DFT results

Formula, System, Theory, Remark, Gallium-71 quadrupolar coupling C_Q [MHz]
InGaZnO₄ in a low-density amorphous state at 4.75 g/cm³, "Ga atom (bonded to 4 O; 3.99 Å from the defect) at an O vacancy (charge +2; the missing O was bonded to 3 In and 1 Ga; nearest metals In at 2.4 Å, In at 2.6 Å, Ga at 2.7 Å, In at 3.0 Å and Zn at 3.6 Å)", HSE06 on r2SCAN geometries, such values missed their lab check; a learned potential made the glass; the structure isn't a minimum in HSE06; includes a lasting rearrangement of the glass, -26.5